Nb₄AsP₃ (space group No. 1) by DFT-PBE -> E − E(C2 ordering) -3.390 meV atom⁻¹
LuYSi₂O₇ (space group No. 15) by hybrid DFT (HSE06) (remark: doubtful: it includes the strain energy of another functional's geometry) -> E − E(C2 ordering) 0.905 meV atom⁻¹